crystal, symmetry, method, mean Co–neighbor distance (12 nearest neighbors) [Å], mean Mn–neighbor distance (12 nearest neighbors) [Å]
MnCo3Pt2Ni2, C2/m, DFT (PBEsol), 2.570, 2.570